Calculated properties

BaAu2GaGe in P4/nmm
functional: r2SCAN
width of the hyperbolic region: 0.00 eV
absorptive part ε_2 of the interband dielectric function averaged from 800 to 2500 nm: 39

Pd3Au2Al4 in C2/m
functional: r2SCAN
width of the hyperbolic region: 0.00 eV
absorptive part ε_2 of the interband dielectric function averaged from 800 to 2500 nm: 35